First-principles data

[DFT-r2SCAN] BiAuI2Br2 (space group C2/m): theoretical density = 5.77 g/cm3, E_coh = 2.30 eV per atom
[DFT-r2SCAN] Li5Mg2N3 (space group R3m): theoretical density = 2.01 g/cm3, ΔE vs. competing phases = 31 meV/atom, E_coh = 3.18 eV per atom
[r2SCAN+rVV10] MoO3 (space group Cmcm): theoretical density = 4.23 g/cm3, ΔE vs. competing phases = 17 meV/atom, E_coh = 5.71 eV per atom; vs expt.: MoO3 (molybdite, orthorhombic, Pnma): density 4.692 g/cm³ (294 K); MoO3 (rhombic, Pnma): cohesive energy 5.5367 eV per atom (0 K)
[DFT-r2SCAN] Lu3S4 (space group I4/mmm): theoretical density = 7.10 g/cm3, ΔE vs. competing phases = 33 meV/atom, E_coh = 5.79 eV per atom, N(EF) = 0.21 per eV per atom
[r2SCAN+rVV10] scheelite-type LuVO4 (space group I4_1/a): theoretical density = 7.17 g/cm3, ΔE vs. competing phases = -196 meV/atom, E_coh = 6.77 eV per atom; vs expt.: LuVO4 (zircon-type, I41/amd): density 6.266 g/cm³ (single crystal, 296 K, X-ray density, single-crystal X-ray diffraction)
[DFT-r2SCAN] Cs2VOF5 (space group Cm): theoretical density = 4.35 g/cm3, ΔE vs. competing phases = -51 meV/atom, E_coh = 4.55 eV per atom
[DFT-r2SCAN] Na4MgCr3O12 (space group I-4): theoretical density = 3.00 g/cm3, ΔE vs. competing phases = 37 meV/atom, E_coh = 4.62 eV per atom
[DFT-r2SCAN] TlClO3 (space group R3m): theoretical density = 5.59 g/cm3, ΔE vs. competing phases = 171 meV/atom, E_coh = 2.72 eV per atom; vs expt.: density 5.5 g/cm³ (trigonal)
[optB86b-vdW] 2H-WSe2 (space group P6_3/mmc): theoretical density = 9.17 g/cm3, ΔE vs. competing phases = -553 meV/atom; vs expt.: density 9.2 g/cm³
[DFT-r2SCAN] TiIrGe (space group Pnma): theoretical density = 11.37 g/cm3, ΔE vs. competing phases = -79 meV/atom, E_coh = 6.01 eV per atom, N(EF) = 0.77 per eV per atom
[DFT-r2SCAN] PmAlSi (space group I41md): theoretical density = 5.20 g/cm3, ΔE vs. competing phases = -90 meV/atom, N(EF) = 0.06 per eV per atom
[DFT-r2SCAN] CaYO(BO3) (space group R32): theoretical density = 3.88 g/cm3, E_coh = 6.72 eV per atom